Computed values

We ran HISS on oxygen vacancy near the SiO2/Si(111) interface (interface 2, depth 2.5 Å into a-SiO2, 2 silicon neighbors) (remark: one site in one model; a metastable level in HSE06; a lower state of another sort isn't counted; the same calculation in HSE06 missed its lab check) and found that its thermodynamic charge-state transition energy (+2/+1) from the top of the silicon valence band is 0.95 eV.